We ran ωB97X-D3(BJ) on MoO₂I₂ + SiH(CH₃)₃ → MoH(O)₂I + SiI(CH₃)₃ (gas-phase ligand exchange) and found that its r(Mo–I) of the reacting bond in the first reactant is 2.57 Å, its MBO(Mo–I) for the reacting bond in the first reactant is 1.12, its q(Mo) (Hirshfeld, reactant 1) is 0.75 e, its bond distance d(Si–H) (reactant 2, reacting bond) is 1.49 Å, its MBO(Si–H) for the reacting bond in the second reactant is 0.94 and its Hirshfeld (stockholder) charge of silicon in the second reactant is 0.36 e. When gaseous MoI2⁺ (quartet, cation of: molybdenum diiodide) is calculated with ωB97X-D3(BJ), the center-to-ligand Mo-I separation is 2.474 Å and the bond angle ∠(I–Mo–I) is 121 degrees.